DFT results

Cs2PbCl2At2 (space group I4/mmm), -1% uniaxial strain along [110] by BEEF-vdW => energy relative to the unstrained cell 0.379 meV/atom, uniaxial stress, positive in tension -0.220 GPa
NiAg4Sn (space group No. 12) by HSEsol => density of states within about 0.2 eV of the Fermi level 0.277 states/eV per atom
Li2Be2PAs (space group P4mm) by r²SCAN => lattice constant a 3.673 Å, lattice constant c 6.095 Å, density 2.783 g/cm³, mean distance to the nearest neighbour 2.374 Å
Ba2Fe2OS2F2 (space group I4/mmm) by GGA-PBEsol => density of states within about 0.2 eV of the Fermi level 0.468 states/eV per atom, spin polarisation near the Fermi level -34.38 %, largest spin moment on one atom 3.144 μB